Computed values

wurtzite AlN
functional: HSE
computed band gap: 5.6 eV
experiment: band gap = 6.2 eV (2H, direct)

Ti2AuSn (I4/mmm)
functional: r²SCAN
unscreened plasma frequency: 3.45 eV
rms Fermi velocity ⟨v_F²⟩^(1/2): 5.86 ×10⁵ m/s
bulk resistivity × electron mean free path: 24.9 ×10⁻¹⁶ Ω m²
smallest principal plasma frequency: 1.37 eV
maximum plasma frequency: 4.11 eV
ρλ along the most favorable axis: 17.8 ×10⁻¹⁶ Ω m²

Cs2NiICl6 (I4/mmm)
functional: r2SCAN+U+rVV10
Ni–Cl nearest-neighbor distance: 2.26 Å
I–Cl nearest-neighbor distance: 2.51 Å
Cs–Cl nearest-neighbor distance: 3.78 Å

Ir<sub>3</sub>Zr<sub>5</sub> (P6<sub>3</sub>/mcm)
functional: r²SCAN
remark: metallic, and in good metals electrons carry most of the heat
electronic contribution to the thermal conductivity at room temperature (Wiedemann–Franz law): 6.3 W/m-K
bulk/shear modulus ratio: 3.32
longitudinal sound velocity v<sub>L</sub>: 4.61 km s⁻¹
S-wave velocity V<sub>S</sub>: 2.14 km s⁻¹
v<sub>m</sub>: 2.41 km s⁻¹
Debye temperature T<sub>D</sub>: 267 K
glass limit of κ<sub>lat</sub>: 0.69 W/m-K